CoPt2PdSi4 (Pm) was studied in SevenNet-0 (machine-learned potential), where its energy of formation equals -0.62 eV/atom. Within DFT-PBEsol, CaMg2Sb2 (P-3m1) (-0.75% biaxial strain parallel to (0001)) is found to have a lowest optical phonon at the zone centre (negative if imaginary) of 78.61 cm⁻¹, a mean electronic relative permittivity of 10.71 and a long-wavelength refractive index (mean over directions) of 3.272.